η-Cu2In [P63/mmc], (11-23) surface, ending in Cu over CuIn and, on the other side, ending in CuIn over Cu by DFT-r2SCAN => surface energy averaged over both terminations 0.88 J m⁻², mean surface stress (f_xx + f_yy)/2 (tension positive) 2.4 N/m
L12 LuAl3 (1 1 0) surface, terminated by LuAl over 2 Al and, on the other side, terminated by 2 Al over LuAl by DFT-r2SCAN => surface energy averaged over both terminations 1.56 J m⁻², mean surface stress (f_xx + f_yy)/2 (tension positive) 1.1 N/m
V6MoMn [P4/mmm], (100) surface, ending in V3Mo over V3Mn and, on the other side, ending in V3Mn over V3Mo by DFT-r2SCAN => surface energy averaged over both terminations 2.49 J m⁻², mean surface stress (f_xx + f_yy)/2 (tension positive) 0.7 N/m
HfTiP (11-20) surface [P-62m, hexagonal], terminated by Hf over 3 P and, on the other side, terminated by 2 Hf over Ti by DFT-r2SCAN => surface energy averaged over both terminations 2.20 J m⁻², mean surface stress (f_xx + f_yy)/2 (tension positive) 2.0 N/m
Zn2NiO4 (1 0 1) surface [Imma, orthorhombic], terminated by Zn over Zn and 4 O and, on the other side, terminated by Zn over 4 O by DFT-r2SCAN => surface energy averaged over both terminations 1.38 J m⁻², mean surface stress (f_xx + f_yy)/2 (tension positive) -1.1 N/m
MgHg2CdTe4 (1 1 0) surface [I-42m, tetragonal], terminated by Hg2Te2 over MgCdTe2 and, on the other side, terminated by MgCdTe2 over Hg2Te2 by r²SCAN+rVV10 => surface energy averaged over both terminations 0.33 J m⁻², mean surface stress (f_xx + f_yy)/2 (tension positive) 0.3 N/m
B20 RuGe (1 1 1) surface, terminated by Ge over Ru and, on the other side, terminated by 3 Ru over 3 Ge by DFT-r2SCAN => surface energy averaged over both terminations 1.92 J m⁻², mean surface stress (f_xx + f_yy)/2 (tension positive) 0.7 N/m
Cu2HgSnSe2S2 (1 1 0) surface [C2, monoclinic], terminated by Hg over Se and, on the other side, terminated by S over Cu by DFT-r2SCAN => surface energy averaged over both terminations 0.50 J m⁻², mean surface stress (f_xx + f_yy)/2 (tension positive) 0.7 N/m
MgAuGa (11-20) surface [P-62m, hexagonal], terminated by 2 Ga over 3 Au and, on the other side, terminated by Ga over 2 Mg by DFT-r2SCAN => surface energy averaged over both terminations 1.09 J m⁻², mean surface stress (f_xx + f_yy)/2 (tension positive) 0.6 N/m
Sr3PdIrO6 [C2/c], (110) surface, ending in O over Sr and, on the other side, ending in SrO over O by DFT-r2SCAN => surface energy averaged over both terminations 1.25 J m⁻², depth of empty surface states below the conduction band minimum 0.21 eV, mean surface stress (f_xx + f_yy)/2 (tension positive) 0.3 N/m
YPt3B (1 0 1) surface [P4mm, tetragonal], terminated by YPt over B and, on the other side, terminated by Pt over Pt and B by DFT-r2SCAN => surface energy averaged over both terminations 1.94 J m⁻², mean surface stress (f_xx + f_yy)/2 (tension positive) 1.4 N/m
Be2Ge2AsP3 (1 0 0) surface [C2, monoclinic], terminated by a half-occupied layer of AsP over BeGe by DFT-r2SCAN => surface energy averaged over both terminations 1.15 J m⁻², depth of empty surface states below the conduction band minimum 0.46 eV, mean surface stress (f_xx + f_yy)/2 (tension positive) 1.1 N/m
TiV15O24 [P1], (010) surface, ending in 2 O over 2 V, 2 O, 2 V, 2 O, 2 O, 2 V, 2 O, 2 V, 2 O, 2 O, 2 V, 2 O, 2 V, 2 O, 2 O and TiV and, on the other side, ending in 2 O over 2 V, 2 O and TiV by DFT-r2SCAN => surface energy averaged over both terminations 1.84 J m⁻², mean surface stress (f_xx + f_yy)/2 (tension positive) -0.7 N/m
Y3Ga9Al2 (0 1 1) surface [Immm, orthorhombic], terminated by Ga over Y and, on the other side, terminated by Ga over Ga and Y by DFT-r2SCAN => surface energy averaged over both terminations 0.81 J m⁻², mean surface stress (f_xx + f_yy)/2 (tension positive) 1.5 N/m
MgPd3Al2 (0 0 1) surface [P4/mmm, tetragonal], terminated by Pd over Al and, on the other side, terminated by Mg over Pd by DFT-r2SCAN => surface energy averaged over both terminations 1.54 J m⁻², mean surface stress (f_xx + f_yy)/2 (tension positive) 1.2 N/m
Ba2LaGeSe5 (0 0 1) surface [Cmc2_1, orthorhombic], terminated by Ba over Se and, on the other side, terminated by Se over Ba by r²SCAN+rVV10 => surface energy averaged over both terminations 0.65 J m⁻², mean surface stress (f_xx + f_yy)/2 (tension positive) 0.1 N/m
ScGa2 (0 0 1) surface [Cmmm, orthorhombic], terminated by Sc2Ga over 3 Ga and, on the other side, terminated by 3 Ga over Sc2Ga by DFT-r2SCAN => surface energy averaged over both terminations 1.50 J m⁻², mean surface stress (f_xx + f_yy)/2 (tension positive) 0.6 N/m
Ca2CuGe2 (0 0 1) surface [C2/m, monoclinic], terminated by Ca over Cu and, on the other side, terminated by CaGe over CaGe by DFT-r2SCAN => surface energy averaged over both terminations 0.79 J m⁻², mean surface stress (f_xx + f_yy)/2 (tension positive) 0.7 N/m
Y8CuAl3 [P63mc], (10-11) surface, ending in Y over 2 Al and, on the other side, ending in Cu over Y3Al by DFT-r2SCAN => surface energy averaged over both terminations 1.21 J m⁻², mean surface stress (f_xx + f_yy)/2 (tension positive) 0.9 N/m
Y11Nb3O24 (1 2 -1) surface [P1, triclinic], terminated by O over O, O and 5 O and, on the other side, terminated by 5 O over 4 O by DFT-r2SCAN => surface energy averaged over both terminations 0.97 J m⁻², filled surface-state position with respect to the VB maximum 0.44 eV, mean surface stress (f_xx + f_yy)/2 (tension positive) 2.4 N/m
Zn2GeAs3 (0 0 1) surface [Cc, monoclinic], terminated by Zn2Ge over 3 As and, on the other side, terminated by 3 As over Zn2Ge by DFT-r2SCAN => surface energy averaged over both terminations 0.42 J m⁻², mean surface stress (f_xx + f_yy)/2 (tension positive) -0.2 N/m
Bi3IrO7 [Cmcm], (110) surface, ending in half a plane of O over 2 O and Bi and, on the other side, ending in half a plane of O over 3 O by DFT-r2SCAN => surface energy averaged over both terminations 0.65 J m⁻², mean surface stress (f_xx + f_yy)/2 (tension positive) -0.1 N/m
YHfAu4 (0 0 1) surface [P4/mmm, tetragonal], terminated by a half-occupied layer of Au over Au and Hf and, on the other side, terminated by a half-occupied layer of Au over Y by DFT-r2SCAN => surface energy averaged over both terminations 1.63 J m⁻², mean surface stress (f_xx + f_yy)/2 (tension positive) 2.0 N/m
C10H8N6Se2Zn [Cmce], (001) surface, ending in Se over C, N (out of C2N3) and Zn and, on the other side, ending in Se over 2 H, C2N2 (out of C2N3), C, C4H4, C2N3, 2 H and Zn by r²SCAN+rVV10 => surface energy averaged over both terminations 0.27 J m⁻², filled surface-state position with respect to the VB maximum 0.99 eV, mean surface stress (f_xx + f_yy)/2 (tension positive) -0.1 N/m